{"compound": "Ga4Al3InAs6Sb2", "space_group": "Cm", "method": "GGA-PBEsol", "remark": "doubtful: the gap is so narrow that the bands may be inverted", "electron effective mass [m_e]": 0.04}
{"compound": "Fr2CuCl5", "space_group": "P4/mmm", "method": "r2SCAN+SOC", "highest spin magnetic moment among all atomic sites [Bohr magnetons]": 0.530, "magnitude of the largest atomic orbital magnetic moment [Bohr magnetons]": 0.038}
{"compound": "NaCu2VS4", "space_group": "P-42m", "system": "+1.2% uniaxial strain parallel to [110]", "method": "PBEsol+DMFT", "largest long-lived d-shell local moment in the paramagnetic state [Bohr magnetons]": 0.067, "largest instantaneous d-electron local moment [Bohr magnetons]": 1.699}
{"compound": "C16H8Br8GaS4Se8", "space_group": "C2/c", "system": "uniaxially strained by +1% along [001], zero transverse strain", "method": "HSE06+D3(BJ)", "calculated E_gap [eV]": 0.00}